Tl2PbSe2 [R-3m] was studied in r²SCAN+rVV10, where its conduction-band density of states effective mass equals 1.32 m₀, its electron effective mass in the lightest direction equals 0.13 m₀, its m*$_{e}$ along the heaviest axis equals 0.29 m₀, its energy of the next band above the CBM at the same k-point, relative to the CBM equals 1.76 eV, its valence-band DOS effective mass equals 0.13 m₀ and its hole effective mass in the lightest direction equals 0.14 m₀.
cubic K$_{2}$RhInH$_{6}$ [Fm-3m] was studied in r2SCAN, where its conduction-band density of states effective mass equals 4.31 m₀, its electron effective mass in the lightest direction equals 0.26 m₀, its m*$_{e}$ along the heaviest axis equals 0.26 m₀, its energy of the next band above the CBM at the same k-point, relative to the CBM equals 1.10 eV, its valence-band DOS effective mass equals 0.29 m₀ and its hole effective mass in the lightest direction equals 0.08 m₀.
Within r²SCAN+rVV10, orthorhombic InBr [Cmcm] is found to have a conduction-band density of states effective mass of 0.39 m₀, an electron effective mass in the lightest direction of 0.15 m₀, a m*$_{e}$ along the heaviest axis of 0.39 m₀, an energy of the next band above the CBM at the same k-point, relative to the CBM of 1.48 eV, a valence-band DOS effective mass of 0.57 m₀ and a hole effective mass in the lightest direction of 0.16 m₀.
tetragonal RbTl$_{4}$Br$_{5}$ [P4/mmm] was studied in r²SCAN+rVV10, where its conduction-band density of states effective mass equals 0.32 m₀, its electron effective mass in the lightest direction equals 0.28 m₀, its m*$_{e}$ along the heaviest axis equals 0.47 m₀, its energy of the next band above the CBM at the same k-point, relative to the CBM equals 1.14 eV, its valence-band DOS effective mass equals 1.57 m₀ and its hole effective mass in the lightest direction equals 0.78 m₀.
W2KrS4 [P-6m2] was studied in r²SCAN+rVV10, where its conduction-band density of states effective mass equals 1.93 m₀, its electron effective mass in the lightest direction equals 0.32 m₀, its energy of the next band above the CBM at the same k-point, relative to the CBM equals 0.23 eV, its valence-band DOS effective mass equals 1.44 m₀, its hole effective mass in the lightest direction equals 1.33 m₀ and its largest principal effective mass of holes equals 1.50 m₀.
Within r²SCAN+D4, tetragonal Cd$_{6}$Se$_{5}$Br$_{2}$ [I-4m2] is found to have a conduction-band density of states effective mass of 0.16 m₀, a smallest splitting between the lowest and next conduction bands near the conduction band minimum of 0.92 eV, an electron effective mass in the lightest direction of 0.15 m₀, a m*$_{e}$ along the heaviest axis of 0.21 m₀, an energy of the next band above the CBM at the same k-point, relative to the CBM of 1.13 eV and a valence-band DOS effective mass of 2.23 m₀.
Within r²SCAN+rVV10, monoclinic AgMgInTe$_{3}$ [Cm] is found to have a conduction-band density of states effective mass of 0.14 m₀, an electron effective mass in the lightest direction of 0.12 m₀, a m*$_{e}$ along the heaviest axis of 0.18 m₀, an energy of the next band above the CBM at the same k-point, relative to the CBM of 1.74 eV, a valence-band DOS effective mass of 1.83 m₀ and a hole effective mass in the lightest direction of 0.21 m₀.
Within r2SCAN, tetragonal BaMn$_{2}$P$_{2}$ [I4/mmm] is found to have a conduction-band density of states effective mass of 0.57 m₀, an electron effective mass in the lightest direction of 0.26 m₀, a m*$_{e}$ along the heaviest axis of 0.84 m₀, an energy of the next band above the CBM at the same k-point, relative to the CBM of 0.66 eV, a valence-band DOS effective mass of 1.95 m₀ and a hole effective mass in the lightest direction of 0.73 m₀.
rhombohedral Bi$_{2}$InSe$_{4}$Cl [R3m] was studied in r²SCAN+rVV10, where its conduction-band density of states effective mass equals 0.31 m₀, its electron effective mass in the lightest direction equals 0.20 m₀, its m*$_{e}$ along the heaviest axis equals 0.72 m₀, its energy of the next band above the CBM at the same k-point, relative to the CBM equals 0.40 eV, its valence-band DOS effective mass equals 2.79 m₀ and its hole effective mass in the lightest direction equals 1.22 m₀.
Within r2SCAN, tetragonal MgMnSeS [P4/nmm] is found to have a conduction-band density of states effective mass of 1.87 m₀, an electron effective mass in the lightest direction of 1.04 m₀, a m*$_{e}$ along the heaviest axis of 22.24 m₀, an energy of the next band above the CBM at the same k-point, relative to the CBM of 0.30 eV, a valence-band DOS effective mass of 0.85 m₀ and a hole effective mass in the lightest direction of 0.26 m₀.
Within r2SCAN, tetragonal PbO [P4/nmm] is found to have a conduction-band density of states effective mass of 0.822 m₀, an electron effective mass in the lightest direction of 0.495 m₀, a m*$_{e}$ along the heaviest axis of 0.528 m₀, an energy of the next band above the CBM at the same k-point, relative to the CBM of 0.00 eV, a valence-band DOS effective mass of 2.92 m₀ and a hole effective mass in the lightest direction of 0.653 m₀.
Within r²SCAN+rVV10, orthorhombic KSnSeCl [Pmn2$_{1}$] is found to have a conduction-band density of states effective mass of 1.03 m₀, an electron effective mass in the lightest direction of 0.15 m₀, an energy of the next band above the CBM at the same k-point, relative to the CBM of 0.91 eV, a valence-band DOS effective mass of 1.03 m₀, a hole effective mass in the lightest direction of 0.17 m₀ and an energy separation to the next band at the valence band maximum of 0.74 eV.